Calculations on Be2GeSiAs4 (space group I-4, No. 82) with r2SCAN yield a mass density of 4.48 g/cm3, an energy above the convex hull of competing phases of 0 meV atom⁻¹ and a crystal binding energy relative to isolated atoms of 3.71 eV per atom. With PBEsol, we obtain for Hf5Si3 (space group P63/mcm, No. 193) a net magnetization of 0.00 Bohr magnetons per atom. Calculations on LiNO3 (space group R-3c, No. 167) with DD-RSH-CAM yield a calculated lowest direct band-to-band transition energy minus band gap in DD-RSH-CAM of 0.33 eV. With r2SCAN, we obtain for a Gd2Pd2In(221) slab (space group P4/mbm, No. 127) a surface energy γ of 1.20 J m⁻². With r²SCAN+rVV10, for its lowest face, we obtain for ScV3O9 (space group C2/c, No. 15) a surface formation energy per unit area of 0.79 J m⁻² and an E_vac − E_VBM for this surface of 8.24 eV. With a calculation of effective masses (r²SCAN on HSE06's structure, without spin-orbit coupling), we obtain for Ca2CeO4 (space group Pbam, No. 55) a m*_DOS,e of 22.80 m₀, a hole DOS mass of 3.43 m₀, a direction-averaged hole mass of 3.48 m₀, a smallest vertical gap to the next band up among states near the conduction band edge of 0.00 eV, a lightest principal electron mass of 9.27 m₀ and an energy of the lowest opposite-spin conduction state above the conduction band minimum of 0.00 eV. With r2SCAN, we obtain for Hf2Zn (space group I4/mmm, No. 139) a net magnetization of 0.00 Bohr magnetons per atom. Calculations on a neutral O monovacancy (V_O) in Sr4Ti4O11 (space group Amm2, No. 38) (O-rich regime) with r2SCAN yield a formation enthalpy of 5.03 eV.